Calculated properties

* (111) face of bare iridium, ordered monolayer of the thiol C12H26S (R-SH → RS* + ½ H2, R = dodecyl): BEEF-vdW on rev-vdW-DF2 geometries (remark: not checked against measurements; a thicker slab probably binds a little more strongly; a small difference, which magnifies errors) differential reaction energy per molecule from 3.93 to 4.49 molecules/nm² (negative = favorable) -2.1 eV, differential reaction energy per molecule from 4.49 to 5.24 molecules/nm² (negative = favorable) -2.2 eV
* (111) face of bare gold, ordered monolayer of the thiol C2H6S (R-SH → RS* + ½ H2, R = ethyl): BEEF-vdW on rev-vdW-DF2 geometries (remark: not checked against measurements; without the metal adatoms that real thiolates bind; without the herringbone reconstruction; a small difference, which magnifies errors) differential reaction energy per molecule from 3.92 to 4.58 molecules/nm² (negative = favorable) -0.3 eV, differential reaction energy per molecule from 4.58 to 5.49 molecules/nm² (negative = favorable) 0.9 eV
* bare TiN(100), inhibitor layer of diethyl disulfide (bound by Et2S2 → 2 C2H5S*), 1.78 nm² cell: RPBE//r2SCAN+rVV10 (remark: r2SCAN+rVV10 missed its lab check on layers' densities and losses; its electronic state is in doubt) incremental reaction energy per molecule from 2.2 to 2.8 molecules per nm² 0.04 eV, incremental reaction energy per molecule from 2.8 to 3.4 molecules per nm² 2.55 eV
* amorphous Si3N4 with surface densities of 4.3 NH2 and 4.3 NH per nm², inhibitor layer of isopropanol (bound by iPrOH → C3H7O* + H*, opening a bond of the surface), 1.16 nm² supercell: ωB97M-V//r2SCAN+rVV10 (remark: r2SCAN+rVV10 missed its lab check on layers' densities and losses; one more molecule would fit; one patch of a glass that a learned potential made; sensitive to the site; the slab has a lower form; this layer may not form) incremental reaction energy per molecule from 0.9 to 1.7 molecules per nm² -1.61 eV, incremental reaction energy per molecule from 1.7 to 2.6 molecules per nm² -0.83 eV
* bare ruthenium(0001), inhibitor layer of diethyl sulfide (bound by Et2S → C2H5S* + C2H5*), 1.57 nm² supercell: r2SCAN+rVV10 (remark: this method missed its lab check on layers' densities and losses; this form may be reached only by further steps) incremental reaction energy per molecule from 0 to 0.6 molecules per nm² -3.37 eV, incremental reaction energy per molecule from 0.6 to 1.3 molecules per nm² -3.11 eV, incremental reaction energy per molecule from 1.3 to 1.9 molecules per nm² -3.01 eV, incremental reaction energy per molecule from 1.9 to 2.5 molecules per nm² -2.55 eV, incremental reaction energy per molecule from 2.5 to 3.2 molecules per nm² -1.27 eV
* non-crystalline TiO2 with 4.1 surface OH groups per square nanometer, inhibitor layer of butanethiol (bound by BuSH + OH* → C4H9S* + H2O), 1.46 nm² supercell: HSE06-D3(BJ)//r2SCAN+rVV10 (remark: r2SCAN+rVV10 missed its lab check on layers' densities and losses; one patch of a glass that a learned potential made; the full layer is unfavourable at 200 °C and 100 Pa) incremental reaction energy per molecule from 2 to 2.7 molecules per nm² -0.04 eV, incremental reaction energy per molecule from 2.7 to 3.4 molecules per nm² 0.36 eV
* bare molybdenum(110), inhibitor layer of bis(dimethylamino)dimethylsilane (bound by SiMe2(NMe2)2 → SiC6H17N2* + ½ H2), 1.54 nm² supercell: rev-vdW-DF2//r2SCAN+rVV10 (remark: r2SCAN+rVV10 missed its lab check on layers' densities and losses; the full layer is bonded otherwise than a lone molecule) incremental reaction energy per molecule from 1.3 to 2 molecules per nm² -0.59 eV
* non-crystalline SiO2 with 4.1 surface OH groups per square nanometer, inhibitor layer of hexafluoroacetylacetone (enol) (bound by Hhfac + OH* → C5HO2F6* + H2O), 1.45 nm² supercell: HSE06-D3(BJ)//r2SCAN+rVV10 (remark: r2SCAN+rVV10 missed its lab check on layers' densities and losses; one patch of a glass that a learned potential made; the full layer is unfavourable at 200 °C and 100 Pa; the slab has a lower form; this layer may not form) incremental reaction energy per molecule from 2.1 to 2.8 molecules per nm² 0.61 eV, incremental reaction energy per molecule from 2.8 to 3.4 molecules per nm² 1.33 eV
* H–Si(111) (one H on each surface Si), ordered monolayer of the alkyne C12H5F17 (Si-H* + R-C≡CH → Si-CH=CHR*, R = 1H,1H,2H,2H-perfluorodecyl): r2SCAN+rVV10 on rev-vdW-DF2 geometries (remark: not checked against measurements; a small difference, which magnifies errors) differential reaction energy per molecule from 2.23 to 2.61 molecules/nm² (negative = favorable) -2.4 eV, differential reaction energy per molecule from 2.61 to 3.13 molecules/nm² (negative = favorable) -4.0 eV
* bare monoclinic WO3(001), ordered monolayer of the sulfonic acid C6H6O3S (R-SO3H → RSO3* + H*, R = phenyl, H* on a surface anion): optB88-vdW on rev-vdW-DF2 geometries (remark: not checked against measurements; a small difference, which magnifies errors; at one density or more, protons moved, so the layer isn't quite the equation's product) differential reaction energy per molecule from 1.84 to 3.69 molecules/nm² (negative = favorable) -1.9 eV
* (111) face of bare copper, ordered monolayer of the carboxylic acid C12H22O2 (R-COOH → RCOO* + ½ H2, R = undec-10-enyl): optB88-vdW on rev-vdW-DF2 geometries (remark: not checked against measurements; a small difference, which magnifies errors) differential reaction energy per molecule from 3.64 to 4.55 molecules/nm² (negative = favorable) -2.0 eV, differential reaction energy per molecule from 4.55 to 5.21 molecules/nm² (negative = favorable) -1.9 eV
* (0001) face of bare cobalt, ordered monolayer of the phosphonic acid C11H25O4P (R-PO(OH)2 → RPO3H* + ½ H2, R = 11-hydroxyundecyl): optB88-vdW on rev-vdW-DF2 geometries (remark: not checked against measurements; a small difference, which magnifies errors) differential reaction energy per molecule from 3.17 to 3.81 molecules/nm² (negative = favorable) -3.2 eV, differential reaction energy per molecule from 3.81 to 4.76 molecules/nm² (negative = favorable) -3.3 eV
* non-crystalline HfO2 with 6.7 surface OH groups per square nanometer, inhibitor layer of phenylphosphonic acid (bound by PhPO3H2 + OH* → PC6H5O3* + H* + H2O), 1.19 nm² supercell: r2SCAN+rVV10 (remark: this method missed its lab check on layers' densities and losses; one patch of a glass that a learned potential made; the first product reacted further) incremental reaction energy per molecule from 0 to 0.8 molecules per nm² -1.97 eV, incremental reaction energy per molecule from 0.8 to 1.7 molecules per nm² -1.89 eV, incremental reaction energy per molecule from 1.7 to 2.5 molecules per nm² -2.17 eV, incremental reaction energy per molecule from 2.5 to 3.3 molecules per nm² -1.02 eV, incremental reaction energy per molecule from 3.3 to 4.2 molecules per nm² 0.01 eV
* amorphous Al2O3 with 7.2 OH per nm², inhibitor layer of trimethoxy(phenyl)silane (bound by SiPh(OMe)3 + H* → SiC8H11O2* + CH4O), 1.11 nm² cell: r2SCAN+rVV10 (remark: this method missed its lab check on layers' densities and losses; one patch of a glass that a learned potential made; sensitive to the site; the slab has a lower form) incremental reaction energy per molecule from 0 to 0.9 molecules per nm² -1.20 eV, incremental reaction energy per molecule from 0.9 to 1.8 molecules per nm² -0.98 eV
* (110) face of bare tungsten, ordered monolayer of the thiol C12H26S (R-SH → RS* + ½ H2, R = dodecyl): optB88-vdW on rev-vdW-DF2 geometries (remark: not checked against measurements; a small difference, which magnifies errors) differential reaction energy per molecule from 3.54 to 4.04 molecules/nm² (negative = favorable) -3.6 eV, differential reaction energy per molecule from 4.04 to 4.72 molecules/nm² (negative = favorable) -3.7 eV
* (110) face of bare tantalum, ordered monolayer of the carboxylic acid C13H26O2 (R-COOH → RCOO* + ½ H2, R = dodecyl): optB88-vdW on rev-vdW-DF2 geometries (remark: not checked against measurements; a small difference, which magnifies errors; at one density or more, a carboxylate has bent over, and binds through its carbon too) differential reaction energy per molecule from 3.72 to 4.35 molecules/nm² (negative = favorable) -4.1 eV, differential reaction energy per molecule from 4.35 to 5.21 molecules/nm² (negative = favorable) -1.2 eV
* bare monoclinic ZrO2(-111), ordered monolayer of the thiol C8H18S (R-SH → RS* + H*, R = octyl, H* on a surface anion): r2SCAN+rVV10 on rev-vdW-DF2 geometries (remark: not checked against measurements; a small difference, which magnifies errors; at one density or more, protons moved, so the layer isn't quite the equation's product) differential reaction energy per molecule from 2.25 to 4.51 molecules/nm² (negative = favorable) -1.3 eV
* disordered RuO2/Ru(0001) with 3.8 OH nm⁻², a stand-in for ruthenium's native oxide, inhibitor layer of acetic acid (bound by AcOH + OH* → C2H3O2* + H2O), 1.57 nm² supercell: optB88-vdW//r2SCAN+rVV10 (remark: r2SCAN+rVV10 missed its lab check on layers' densities and losses; its electronic state is in doubt; one patch of a glass that a learned potential made; sensitive to the site) incremental reaction energy per molecule from 0 to 0.6 molecules per nm² -1.07 eV, incremental reaction energy per molecule from 0.6 to 1.3 molecules per nm² -0.52 eV, incremental reaction energy per molecule from 1.3 to 1.9 molecules per nm² -0.32 eV, incremental reaction energy per molecule from 1.9 to 2.5 molecules per nm² -0.48 eV, incremental reaction energy per molecule from 2.5 to 3.2 molecules per nm² -0.25 eV, incremental reaction energy per molecule from 3.2 to 3.8 molecules per nm² -0.19 eV
* adsorbate-free Cu2O(111), ordered monolayer of the sulfonic acid C8H18O3S (R-SO3H → RSO3* + H*, R = octyl, H* on a surface anion): rev-vdW-DF2 (remark: not checked against measurements; a non-stoichiometric surface may be more stable; a small difference, which magnifies errors; at one density or more, not every molecule is bonded to the surface; at one density or more, protons moved, so the layer isn't quite the equation's product; at one density or more, includes a rearrangement of the surface) differential reaction energy per molecule from 3.23 to 4.84 molecules/nm² (negative = favorable) -1.2 eV
* bare Pt(111), inhibitor layer of bis(dimethylamino)dimethylsilane (bound by SiMe2(NMe2)2 → SiC6H17N2* + ½ H2), 1.67 nm² cell: rev-vdW-DF2//r2SCAN+rVV10 (remark: r2SCAN+rVV10 missed its lab check on layers' densities and losses; another form might fill its gaps) incremental reaction energy per molecule from 0.6 to 1.2 molecules per nm² -0.97 eV, incremental reaction energy per molecule from 1.2 to 1.8 molecules per nm² -0.33 eV
* bare C54-TiSi2(001), inhibitor layer of butanal (bound by butanal → C4H7O* + H*), 1.57 nm² cell: rev-vdW-DF2//r2SCAN+rVV10 (remark: r2SCAN+rVV10 missed its lab check on layers' densities and losses; the slab has a lower form) incremental reaction energy per molecule from 1.3 to 1.9 molecules per nm² -1.73 eV, incremental reaction energy per molecule from 1.9 to 2.6 molecules per nm² -1.36 eV, incremental reaction energy per molecule from 2.6 to 3.2 molecules per nm² -1.27 eV, incremental reaction energy per molecule from 3.2 to 3.8 molecules per nm² -0.82 eV, incremental reaction energy per molecule from 3.8 to 4.5 molecules per nm² -0.43 eV